Simulation summary

crystal; symmetry; functional; result
EuF6Rh; Fm-3m; r2SCAN; "Eu atomic magnetic moment μ(Eu) 6.01 μ_B; Rh atomic magnetic moment μ(Rh) -0.10 μ_B"
Yb2NpO6; P42/mnm; r2SCAN+U; "Yb atomic magnetic moment μ(Yb) 0.93 μ_B; Np atomic magnetic moment μ(Np) -1.07 μ_B"
Li4MnO6W; C2; r2SCAN+U; Mn atomic magnetic moment μ(Mn) 4.16 μ_B
Am4CmN5; I4/m; r2SCAN; "Am atomic magnetic moment μ(Am) 5.59 μ_B; site-projected magnetic moment of curium 6.50 μ_B"
Li3Ca2PtO6; C2/m; r2SCAN; Pt atomic magnetic moment μ(Pt) 0.36 μ_B
CuO9P3; P212121; r2SCAN; Cu atomic magnetic moment μ(Cu) 1.14 μ_B
Y2AmF8; C2/m; r2SCAN; Am atomic magnetic moment μ(Am) 6.45 μ_B
Ag3Cl8Co2; C2/m; r2SCAN+U; Co atomic magnetic moment μ(Co) 2.56 μ_B
Mn2Pt5Cu; I4/mmm; r2SCAN; "Mn atomic magnetic moment μ(Mn) 4.05 μ_B; Cu atomic magnetic moment μ(Cu) 0.04 μ_B"
C3Mn2V4Zn3; C2/c; r2SCAN; Mn atomic magnetic moment μ(Mn) 2.69 μ_B
Cs3MnO4; Imm2; r2SCAN+U; Mn atomic magnetic moment μ(Mn) 1.56 μ_B
CsGaNpBr6; P312; r2SCAN+rVV10; "Np atomic magnetic moment μ(Np) 3.00 μ_B; Br atomic magnetic moment μ(Br) -0.03 μ_B"